DFT results

- cristobalite-type BPO4: r²SCAN (remark: doubtful) shortest P–neighbor distance in the first coordination shell 1.527 Å, largest P–ligand distance in the first coordination shell 1.527 Å
- HfMo2N3 [C2/m], +1.6% uniaxial strain along [010], other dimensions held: r²SCAN mean nearest-neighbour distance 2.194 Å, shortest Hf–neighbor distance in the first coordination shell 2.189 Å, largest Hf–ligand distance in the first coordination shell 2.287 Å
- TiSi3O8 [P3]: GGA-PBEsol theoretical density 2.036 g/cm³, mean nearest-neighbour distance 1.634 Å, a-axis lattice constant 5.243 Å, c 8.912 Å, mean distance between the titanium site and the 4 closest atoms 1.799 Å
- In3GaSe4 [P3m1, #156]: PBE+D3(BJ) (remark: without LO-TO splitting) top zone-centre optical mode 256 1/cm